Simulation summary

r2SCAN meta-GGA gives orthorhombic calcium hydrogen difluoride (Ca(HF2)2) (Fddd) an incompressibility of 61 GPa. r2SCAN meta-GGA predicts that tetragonal Na2Sm2Ti3O10 (I4/mmm) has an incompressibility of 137 GPa.